bare RuAl (110) substrate, surface Ru atom (bonded to 6 Al and 4 Ru, and to 2 C of the adsorbate; 0.2 Å above the adsorbate-free surface's top heavy atom) beside intact adsorbed Mo(CO)6, surface coverage 1.00 nm⁻² / PBEsol ΔSCF on r2SCAN+rVV10 geometries (remark: its lab check passed, but had no case like this; at best metastable, as a reacted form is lower) / Ru 3d5/2 binding energy shift relative to the substrate peak 0.49 eV